Calculated properties

bare RuAl(110), ordered monolayer of the thiol C11H24OS (R-SH → RS* + ½ H2, R = 11-hydroxyundecyl), 3.19 molecules per nm², 2 per cell
functional: rev-vdW-DF2
remark: this kind of calculation missed its lab check; r2SCAN+rVV10's magnetism here may be an artefact; such tilts were far too large
mean tilt of the tails from the surface normal: 58.5 degrees

clean tantalum (110) surface, ordered monolayer of the carboxylic acid C9H18O2 (R-COOH → RCOO* + ½ H2, R = octyl), grafting density 3.72 molecules/nm², 2 per simulation cell
functional: rev-vdW-DF2
remark: this kind of calculation missed its lab check; such tilts were far too large; a carboxylate has bent over, and binds through its carbon too
mean tilt of the tails from the surface normal: 50.5 degrees

bare NiAl(110), ordered monolayer of the thiol C6H6S (R-SH → RS* + ½ H2, R = phenyl), 3.46 molecules per nm², 2 per cell
functional: rev-vdW-DF2
remark: this kind of calculation missed its lab check; such tilts were far too large
mean tilt of the tails from the surface normal: 42.5 degrees

clean ruthenium (0001) surface, ordered monolayer of the phosphonic acid C18H39O3P (R-PO(OH)2 → RPO3* + H2, R = octadecyl), grafting density 4.54 molecules/nm², 2 per simulation cell
functional: rev-vdW-DF2
remark: this kind of calculation missed its lab check; such tilts were far too large
mean tilt of the tails from the surface normal: 40 degrees

bare WC(0001), ending in W, ordered monolayer of the phosphonic acid C6H7O3P (R-PO(OH)2 → RPO3H* + ½ H2, R = phenyl), grafting density 3.9 molecules/nm², 2 per simulation cell
functional: rev-vdW-DF2
remark: this kind of calculation missed its lab check; such tilts were far too large
mean tilt of the tails from the surface normal: 4 degrees

bare (100) surface of TiN, ordered monolayer of the phosphonic acid C6H6F9O3P (R-PO(OH)2 → RPO3H* + ½ H2, R = 1H,1H,2H,2H-perfluorohexyl), grafting density 3.2 molecules/nm², 2 per simulation cell
functional: rev-vdW-DF2
remark: this kind of calculation missed its lab check; such tilts were far too large
mean tilt of the tails from the surface normal: 42 degrees

bare tetragonal SrTiO3(001), TiO2-ended, ordered monolayer of C6H6O (R-OH → RO* + H*, R = phenyl, H* on a surface anion), grafting density 2.2 molecules/nm², 2 per simulation cell
functional: rev-vdW-DF2
remark: this kind of calculation missed its lab check; such tilts were far too large
mean tilt of the tails from the surface normal: 66 degrees

uncoated wurtzite-phase ZnO (101̄0), ordered monolayer of the thiol C11H25NS (R-SH → RS* + H*, R = 11-aminoundecyl, H* on a surface anion), grafting density 4.47 molecules/nm², 3 per simulation cell
functional: rev-vdW-DF2
remark: this kind of calculation missed its lab check; such tilts were far too large
mean tilt of the tails from the surface normal: 39.7 degrees

α-quartz SiO2(10-10) with 7.6 vicinal silanols per nm², ordered monolayer of the aminosilane C12H29NSi (O-H* + R-SiMe2(NMe2) → O-SiMe2R* + HNMe2, R = octyl), 2.55 molecules per nm², 2 per cell
functional: rev-vdW-DF2
remark: this kind of calculation missed its lab check; such tilts were far too large
mean tilt of the tails from the surface normal: 51 degrees

bare hexagonal La2O3(0001), ordered monolayer of the alcohol C8H18O (R-OH → RO* + H*, R = octyl, H* on a surface anion), 3.74 molecules per nm², 2 per cell
functional: rev-vdW-DF2
remark: this kind of calculation missed its lab check; such tilts were far too large; includes a rearrangement of the surface
mean tilt of the tails from the surface normal: 51 degrees

uncovered (110) surface of TiO₂ with the rutile structure, ordered monolayer of the phosphonic acid C10H6F17O3P (R-PO(OH)2 → RPO3H* + H*, R = 1H,1H,2H,2H-perfluorodecyl, H* on a surface anion), grafting density 2.09 molecules/nm², 2 per simulation cell
functional: rev-vdW-DF2
remark: this kind of calculation missed its lab check; sensitive to the slab's thickness; such tilts were far too large
mean tilt of the tails from the surface normal: 60 degrees

uncovered (110) surface of SnO₂ with the rutile structure, ordered monolayer of the thiol C10H5F17S (R-SH → RS* + H*, R = 1H,1H,2H,2H-perfluorodecyl, H* on a surface anion), grafting density 1.86 molecules/nm², 2 per simulation cell
functional: rev-vdW-DF2
remark: this kind of calculation missed its lab check; sensitive to the slab's thickness; such tilts were far too large
mean tilt of the tails from the surface normal: 63 degrees

bare Ir(111), ordered monolayer of the carboxylic acid C13H10O2 (R-COOH → RCOO* + ½ H2, R = biphenyl-4-yl), 3.93 molecules per nm², 2 per cell
functional: rev-vdW-DF2
remark: this kind of calculation missed its lab check; such tilts were far too large
mean tilt of the tails from the surface normal: 10.5 degrees

clean copper (100) surface, ordered monolayer of the alkyne C8H6 (R-C≡CH → RCC* + ½ H2, R = phenyl), grafting density 4.51 molecules/nm², 2 per simulation cell
functional: rev-vdW-DF2
remark: this kind of calculation missed its lab check; such tilts were far too large
mean tilt of the tails from the surface normal: 24.5 degrees